First-principles data

[DFT-LDA] K2SCl4Br2 (I4/m): computed smallest valence-to-conduction band gap at the same k-point = 2.191 eV